First-principles data

- MgRh3In2 (P-3m1): PET-OMat-S (machine-learned potential) B0 139 GPa
- Hf4NiSn(101) surface (P4/mcc), thickness t = 4.2 Å: DFT (PBEsol) vacuum work function 4.09 eV
- Zr3TaSi2(110) surface (Fmm2), thickness t = 9.0 Å: r2SCAN meta-GGA average nearest-neighbor distance 2.685 angstrom, separation of the film's two opposite outermost atomic planes 7.807 angstrom, min. internuclear distance 2.558 angstrom
- Nb2Mo3S7Se3, 2D sheet: HSE06 hybrid DFT calculated widest DOS gap near the Fermi level EF 1.296 eV, calculated E_gap (HOMO-LUMO) 0.510 eV
- MgBeSi2As4 (I-4), neutral Si vacancy (site 2 of 2), 64-atom cell, from the pure elements: HSE06 hybrid DFT (remark: doubtful: it includes the strain energy of another functional's geometry) energy of formation 4.38 eV
- TiNbNi2Si4 (P4mm): DFT (PBEsol) average DOS within approximately ±0.4 eV of the Fermi level 0.645 states/eV per atom
- Cu8Al3(100) surface (C2/m), thickness t = 4.0 Å: r2SCAN+D3(BJ) (remark: doubtful) average DOS within approximately ±0.2 eV of the Fermi level 0.404 states/eV per atom
- YMnPdSi2, (100) thin film, ≈8 Å thick, Mn → Cu substitution at the outermost Mn sites: DFT-LDA total magnetic moment per atom 0.27 μB per atom